Computed values

According to LDA, orthorhombic Pb2ZrSnO6 [Pmm2] has an electron effective mass of 0.33 electron masses.

At the PBE level, rhombohedral ordered NaLiTe0.5Se0.5 [R3m] shows an electron effective mass of 0.26 electron masses.